Computed values

* NaCl-type SbSc: PBEsol N(E) within ~0.2 eV of E_F 0.185 states/eV per atom, average v_F 6.826 10⁵ m/s
* tetragonal CHfN₂Nb₂ [I4/mmm]: RPBE N(E) within ~0.2 eV of E_F 0.426 states/eV per atom
* hexagonal CoSe [P6₃/mmc], ε_[0001] = -1.2%, uniaxial: PBE N(E) within ~0.2 eV of E_F 0.897 states/eV per atom
* cubic GaP₄Y₃ [Pm-3m], in the unit cell of Y₃InP₄: LDA (remark: doubtful) N(E) within ~0.2 eV of E_F 0.315 states/eV per atom
* MnCo7 [Cmm2], +2% uniaxial strain along [100]: PBE N(E) within ~0.2 eV of E_F 1.214 states/eV per atom, spin polarisation near the Fermi level -30.25 %, maximum local spin moment 2.692 μB, E_strain 2.791 meV per atom, σ_uniaxial (tensile > 0) 3.567 GPa
* monoclinic Br₂MnSb₂V [Pm]: LDA (remark: doubtful: the cell isn't fully relaxed) N(E) within ~0.2 eV of E_F 0.769 states/eV per atom, spin polarisation near the Fermi level 17.01 %, maximum local spin moment 2.961 μB
* Pt2Ni2GeSi3 [Pm], +1% uniaxial strain along [010]: PBE N(E) within ~0.2 eV of E_F 0.240 states/eV per atom
* tetragonal As₂BaNi₂: PBEsol N(E) within ~0.2 eV of E_F 0.752 states/eV per atom